[DFT-PBEsol] BrClH2O2Pb2 (P3m1): mean electron effective mass = 0.51 electron masses
[HSE06+D3(BJ)] AlGeSbSe (P3m1): mean electron effective mass = 0.34 electron masses
[DFT-r2SCAN] Cs2TeBr4I2 (I4/mmm): mean electron effective mass = 0.39 electron masses
[r2SCAN+rVV10] CaCl6Na2Pb (R3): mean electron effective mass = 1.35 electron masses
[DFT-r2SCAN] GaAlSe3 (Cc): mean electron effective mass = 0.24 electron masses
[DFT-r2SCAN] Na2MgZnSTe2 (Cm): mean electron effective mass = 0.21 electron masses
[optB88-vdW] CaMg2Te3 (Cmcm): mean electron effective mass = 0.47 electron masses
[DFT-PBEsol] BeZn3S4 (P-43m): mean electron effective mass = 0.23 electron masses